Within HSE03, an Au dopant on a Pd site (Au_Pd) (site 1 of 2) in Pd2In in Pnma, no. 62 (sublattice concentration 1/16) is found to have a density of states within about 0.4 eV of the Fermi energy of 0.305 states/eV per atom.

Within r²SCAN, a Pd dopant on a Co site (Pd_Co) (next to 6 Co, 1 Mg and 7 Ti) in MgTi3Co4 in R-3m, no. 166 (sublattice concentration 1/16) is found to have a density of states within about 0.4 eV of the Fermi energy of 0.397 states/eV per atom, an electron spin polarization in an energy window around EF of 65.51 %, a cell spin magnetic moment of 9.071 Bohr magnetons and a largest atomic spin magnetic moment of 1.280 Bohr magnetons.

Within r²SCAN, a Tl dopant on an Al site (Tl_Al) in SrRhAl4Si2 in P4/mmm, no. 123 (sublattice concentration 1/16) is found to have a density of states within about 0.4 eV of the Fermi energy of 0.229 states/eV per atom.

Within LDA, an I dopant on a Te site (I_Te) in PdTe2 in P-3m1, no. 164 (dopant: I, 16.7%) is found to have a density of states within about 0.4 eV of the Fermi energy of 0.542 states/eV per atom.